First-principles data

When Ge2SeTe in Cm is calculated with WC (remark: doubtful: it includes the strain energy of another functional's geometry), the formation energy is -0.18 eV/atom.

We ran PBEsol on Mo1 Ni4 V1 in C2/m (remark: doubtful: it includes the strain energy of another functional's geometry) and found that its formation energy is -0.18 eV/atom.

When ordered InSb0.25As0.75 in P-43m is calculated with PBEsol, the formation energy is -0.15 eV/atom.

Measurements on Mo2N (phase not stated) find a formation enthalpy of -19.5 kcal/mol, or -0.2819 eV/atom (298 K). We ran MACE-MPA-0 (machine-learned potential) on Mo2N (dimolybdenum nitride) in R-3m and found that its formation energy is -0.22 eV/atom.

When ordered In0.6Ga0.4As in Cm is calculated with PBE, the formation energy is -0.27 eV/atom.

When In1 Sb1 Te3 in R3m is calculated with PET-OMAD-S (machine-learned potential) (remark: doubtful: it includes the strain energy of another functional's geometry), the formation energy is -0.19 eV/atom.

We ran PET-MAD-S 1.6+D3(BJ) (machine-learned potential) on Ga3PAsSb in P3m1 and found that its formation energy is -0.34 eV/atom.

We ran PBEsol on Mo1 Nb1 S6 W1 in Cm (remark: doubtful: it includes the strain energy of another functional's geometry) and found that its formation energy is -1.01 eV/atom.